First-principles data

RPBE run on PtCu (Pmmn, no. 59) finished: DOS within ~0.2 eV of E_F = 0.768 states/eV per atom, Fermi velocity averaged over the Fermi surface = 3.641 10⁵ m/s
rSCAN run on K2SnCl6 (P21/c) (remark: doubtful: it includes the strain energy of another functional's geometry) finished: energy per atom referenced to the P4/mnc structure = -3.37 meV per atom
PBEsol run on SrCd2As2 (P-3m1), +1% uniaxial strain along [1-100] finished: volume per atom = 25.2 Å3/atom
MACE-MPA-0 (machine-learned potential) run on Ag5CuSn2 (Pmm2, no. 25), uniaxial [100] strain of -1.5% finished: E_strain = 0.710 meV per atom, uniaxial stress (+ tensile, − compressive) = -0.833 GPa
PBE run on VFeCoGe (F-43m, no. 216), uniaxial [111] strain of -2.25% finished: lattice parameter a = 5.743 Å, ρ_calc = 8.362 g/cm³, average nearest-neighbour interatomic distance = 2.427 Å, shortest Ge–neighbor distance in the first coordination shell = 2.435 Å, largest Ge–ligand distance in the first coordination shell = 2.504 Å, average strain perpendicular to the loading direction = 0.648 %
LDA run on Zn2NBr, isolated sheet, biaxial in-plane strain ε = +2% finished: E_strain = 9.066 meV per atom, average in-plane stress (tensile positive) = 2.710 N/m
AM05 run on ordered Cd0.5Hg0.5S (P-4m2, no. 115) finished: volume per atom = 25.0 Å3/atom
r²SCAN run on SnWO5 (Pmc21), +2% uniaxial strain along [001], other dimensions held finished: electron effective mass m* = 1.45 mₑ
PET-OMAD-S (machine-learned potential) run on TaSi2CGe2 (P3m1, no. 156) (remark: without LO-TO splitting) finished: maximum zone-center phonon frequency (no LO-TO splitting) = 985 cm⁻¹
PET-OMat-S (machine-learned potential) run on CSi3 (Cmcm, no. 63) finished: Debye temperature (elastic) = 727.0 K
PET-OMat-S (machine-learned potential) run on MoCrSb4 (P2/m, no. 10), (001) biaxial strain, ε = -1% finished: E_strain = 1.898 meV per atom, half-trace of the in-plane stress tensor (compression negative) = -1.326 GPa
PBEsol run on CoRu (Pm-3m) (remark: doubtful: the cell is unstable against strain in DFT) finished: second-order elastic constant C11 = 184.4 GPa, second-order elastic constant C12 = 329.4 GPa, second-order elastic constant C44 = 189.8 GPa